hybrid DFT (HSE06) run on monoclinic hafnium dioxide, S–Nb defect pair (S_{O}–Nb_{Hf}), charge 0, spin 1/2, on the O site with 3 Hf at a mean 2.08 Å, about C1 symmetry, nucleus: S with 1 Nb at 2.31 Å and 2 Hf at 2.38 to 2.53 Å, part of the defect, 2.31 Å from the atom with the most spin (remark: the sign means little, as η is near 1) finished: ³³S NQCC = -7.30 MHz, quadrupole asymmetry parameter = 0.94